DFT results

HISS gives a stack of Al2O3 on In0.5Ga0.5As(110) (interface 2, the lower (110) face of In0.5Ga0.5As against Al2O3) (remark: one small model of the interface; the alloy is an ordered stand-in; the same calculation in HSE06 missed its lab check) a valence band edge of In0.5Ga0.5As relative to that of amorphous Al2O3 of 3.82 eV and a height of the amorphous Al2O3 conduction band edge above that of In0.5Ga0.5As of 1.85 eV.